crystal  space group  system  functional  result
ordered PbSe0.75S0.25  Pm-3m  -  r²SCAN+rVV10  E_form -0.66 eV atom⁻¹
LiFeTi2O6  R3  -  r²SCAN+U  G-modulus 84 GPa; modulus of elasticity in tension 216 GPa
AgCuZn2Au2Si2Te8  P2  -  r²SCAN's bands fitted to HSE06's (with spin-orbit coupling)  HSE06+SOC band gap of the bands used 0.91 eV
AlTiBO5  Pnma  temperature: 300  Boltzmann equation in PET-MAD, on a structure that the potential relaxed and DFT didn't  average lattice thermal conductivity at room temperature from the Boltzmann transport equation with a machine-learned potential 3.28 W m⁻¹ K⁻¹; largest eigenvalue of the κl tensor at room temperature (MLIP + BTE) 5.75 W m⁻¹ K⁻¹; lattice thermal conductivity along the least conductive direction at room temperature (BTE, machine-learned potential) 1.77 W m⁻¹ K⁻¹; highest-to-lowest directional ratio of lattice thermal conductivity κl at room temperature obtained by solving the BTE with a machine learning potential (MLP) 3.25; mean phonon thermal conductivity κph at room temperature for isotopically pure material (Boltzmann transport, machine-learned force field) 3.31 W m⁻¹ K⁻¹; mean ratio of phonon linewidth to phonon frequency at room temperature from the Boltzmann equation with MLIP force constants 5.40 %